Calculations on a freestanding (110)-oriented tetragonal HfO$_{2}$ (P42/nmc) thin film with a thickness of 8 cation layers (indexed with a = 3.6 Å, b = 3.6 Å, c = 5.2 Å, no adsorbates) with r2SCAN+rVV10 (remark: not checked against measurements; it may have no barrier to the lower form; only metastable) yield an average Bader charge on the cations of cation plane 1, counting inwards from the surface (mean of the two sides) of 2.59 e, an average Bader charge on the cations of cation plane 2, counting inwards from the surface (mean of the two sides) of 2.66 e, an average Bader charge on the cations of cation plane 3, counting inwards from the surface (mean of the two sides) of 2.67 e and an average Bader charge on the cations of cation plane 4, counting inwards from the surface (mean of the two sides) of 2.67 e.